compound & space group & theory & result \\
\hline
Ti5In2Sb & I4/mmm & r2SCAN & worst-axis ρ0λ 38.2 ×10⁻¹⁶ Ω m² \\
Cs2Cu2NiF6 & C2/m & r2SCAN+U & ΔHf -2.12 eV atom⁻¹ \\
LaZnPO & P4/nmm & r2SCAN+SOC & spin splitting of the valence band 0.00 meV; VB spin-splitting coefficient α 0.00 eV Å; conduction-band spin splitting 0.00 meV; linear spin-splitting coefficient of the conduction band 0.00 eV Å \\
Ag2ZnBi & P4/mmm & r2SCAN & mean Ag Bader volume 19.7 Å³; mean Zn Bader volume 14.0 Å³; mean Bi Bader volume 27.2 Å³ \\